DFT-PBEsol gives K2SiO3 (Cmc21) a mass density of 2.563 g cm⁻³, a mean nearest-neighbour distance of 1.972 Å, a unit-cell parameter a of 11.55 Å, a b-axis length of 6.536 Å, a length of lattice vector c of 5.293 Å and a mean bond length between the K site and its 4 nearest neighbours of 2.676 Å. When K2SiO3 (phase not stated) is measured, the density is 2.27 g/cm³.

DFT-PBE gives Sc6AlN7 (R-3m) a ΔEf of -1.8 eV/atom.

DFT (LDA) predicts that a two-dimensional crystal of VS2 (remark: doubtful: the smearing may have much effect on the result) has a maximum local spin moment of 0.001 μ_B.

DFT-PBEsol predicts that bcc Nb ((001) plane strained biaxially by -0.75%) has a mass density of 8.887 g cm⁻³, a mean nearest-neighbour distance of 2.825 Å, a shortest bond length from Nb to its first coordination sphere of 2.825 Å, a longest Nb bond length in the first coordination shell of 2.825 Å and a strain component in the direction normal to (001) of 0.794 %. In the lab, unstrained Nb (bcc, Im-3m) shows a density of 8.58 g/cm³.